Computed values

Formula & Symmetry & Case & Theory & Remark & Result & experimental value \\
\hline
In2Ga2STe3 & P3m1 & - & rVV10 & - & formation enthalpy -0.37 eV atom⁻¹ & - \\
ordered ZrHf0.75Ti0.25Ge & No. 121 & at the lattice parameters of Zr4TiNb3Ge4 & PET-MAD-S 1.6 (machine-learned potential) & - & lowest zone-centre optic mode frequency (negative when imaginary) 73.44 cm^-1 & - \\
PdNiAuIn & No. 2 & - & mBEEF & doubtful: the average over energy may be far from the value at the Fermi level itself, and can even change the other way & density of electronic states g(E) within roughly 0.4 eV on either side of the Fermi level 0.443 states/eV per atom & - \\
LaCr2Si2C & No. 123 & ε_[001] = -0.5%, uniaxial & PBEsol & - & density of electronic states g(E) within roughly 0.2 eV on either side of the Fermi level 0.702 states/eV per atom; E_strained − E_unstrained 0.289 meV atom⁻¹; axial stress under uniaxial loading (tensile positive) -1.350 GPa & - \\
CdTl2SiSe4 & I-42m & - & HSE06 & - & computed electronic band gap 1.39 eV & - \\
CrCo3 & Pm-3m & - & PBEsol & - & formation enthalpy 0.01 eV atom⁻¹ & - \\
AcCuOTe & No. 129 & - & r2SCAN+D4 & - & computed electronic band gap 1.45 eV & - \\
Lu2SiS & No. 166 & - & HSE06 & - & volume 21.9 Å^3/atom & - \\
BeHg7SSe7 & No. 156 & - & PBEsol & - & volume 26.9 Å^3/atom & - \\
SrCuTeF & P4/nmm & +2.4% uniaxial strain along [100] & CHGNet 0.3.0 (machine-learned potential) & - & volume 21.7 Å^3/atom & - \\
caesium magnesium bromide & No. 194 & - & vdW-DF3-opt1 & without LO-TO splitting & highest optical phonon frequency at Γ 335 cm^-1 & - \\
In3AsSeS & C2 & - & PBEsol & - & density of electronic states g(E) within roughly 0.4 eV on either side of the Fermi level 0.275 states/eV per atom; highest phonon frequency at q = 0 for the cell used in the calculation 184.9 cm^-1 & - \\
ordered Hf0.75Ti0.25Se2 & No. 1 & - & SevenNet-0+D3(BJ) (machine-learned potential) & - & formation enthalpy -1.19 eV atom⁻¹ & - \\
zirconium triselenide & No. 11 & - & r2SCAN+D3(BJ) & - & shortest bond length from Zr to its first coordination sphere 2.732 Å; longest Zr–neighbour distance in the first coordination sphere 2.884 Å & - \\
vanadium(II) oxide & No. 166 & - & HSE06 & without LO-TO splitting & highest optical phonon frequency at Γ 506 cm^-1 & - \\
CaGa2S2Se2 & No. 66 & - & HSE06 & - & density ρ 3.979 g/cm^3; mean NN distance 2.432 Å; lattice constant a 6.165 Å; b lattice parameter 10.35 Å; unit-cell parameter c 10.51 Å; mean distance d_avg of the 8 nearest atoms from the Ca site 3.102 Å & - \\
PtGaSi & No. 129 & - & HSE03+SOC & - & density of electronic states g(E) within roughly 0.2 eV on either side of the Fermi level 0.279 states/eV per atom & - \\
La2Ni2SiAs & No. 187 & - & r2SCAN & - & computed electronic band gap 0.00 eV & - \\
HgAlSe & P-6m2 & - & TPSS & doubtful: it includes the strain energy of another functional's geometry & formation enthalpy -0.39 eV atom⁻¹ & - \\
RbSeO4 & No. 2 & - & MACE-MPA-0 (machine-learned potential) & - & volume 19.8 Å^3/atom & - \\
cobalt phosphosulphide & No. 31 & uniaxial ε_[100] = +2%, ε⊥ = 0 & r2SCAN & - & E_strained − E_unstrained 4.841 meV atom⁻¹; axial stress under uniaxial loading (tensile positive) 5.667 GPa & - \\
Ca3Sr3As4P2 & P-62m & - & LDA & doubtful: it includes the strain energy of another functional's geometry & formation enthalpy -1.19 eV atom⁻¹ & - \\
solid hydrogen peroxide (HO) & No. 92 & at p = 2 GPa & HSE06+D3 & - & lattice constant a 3.910 Å; unit-cell parameter c 7.482 Å; density ρ 1.975 g/cm^3; mean NN distance 0.994 Å; shortest bond length from H to its first coordination sphere 0.994 Å; longest H–neighbour distance in the first coordination sphere 0.994 Å & HO (solid, P41212) at ambient pressure: density 1.6436 g/cm³ (267 K); HO (tetragonal, P41212) at ambient pressure: a = 4.03, c = 8.04 Å \\
K3CuC4N4 & R3c & - & AM05 & - & computed electronic band gap 4.20 eV & - \\